Simulation summary

* LaSc3As4Se4 (Pm, #6): HSE06 Se-site bond length averaged over the 7 nearest neighbours 2.991 Å